{"formula": "low quartz (silica)", "case": "B-Mg pair (B_Si–Mg_Si), charge -2, spin 1/2, about C1 symmetry, nucleus: O with 1 B at 1.46 Å and 1 Si at 1.59 Å, 2.31 Å from the atom with the most spin", "xc": "HSE06", "isotropic ¹⁷O hyperfine coupling a [MHz]": -3.80, "axial ¹⁷O hyperfine coupling b (A∥ = a + 2b) [MHz]": -9.92, "quadrupole coupling eQVzz/h of ¹⁷O [MHz]": -5.88, "field-gradient asymmetry η": 0.39, "net spin on the atom (in its Voronoi cell) [electrons]": 0.052, "net s spin on the atom (in its PAW sphere) [electrons]": 0.001}